Calculated properties

When AgBiO2 [No. 12] is calculated with r2SCAN shifted to the HSE06 gap, the index of refraction at 29° to the a-axis for a wavelength of 589 nm is 2.35, the refractive index (589 nm, 36° from c) is 2.43 and the nb(589 nm) is 2.57.
We ran r2SCAN shifted to the HSE06 gap on BaDy2O4 [Pnma] and found that its refractive index n along [100] at λ = 589 nm is 1.98, its nb(589 nm) is 2.00 and its refractive index along the c axis at 589 nm is 1.98.
When RbCO2F [No. 11] is calculated with r2SCAN shifted to the HSE06 gap, the refractive index (589 nm, 19° from c) is 1.35, the index of refraction at 36° to the a-axis for a wavelength of 589 nm is 1.45 and the nb(589 nm) is 1.53.
When Cs2Ba3Cu2Sb2S10 [C2/m] is calculated with r2SCAN+rVV10 shifted to the HSE06 gap, the principal refractive index at 589 nm (axis close to the bc-plane normal) is 2.38, the refractive index (589 nm, 5° from c) is 2.54 and the nb(589 nm) is 2.70.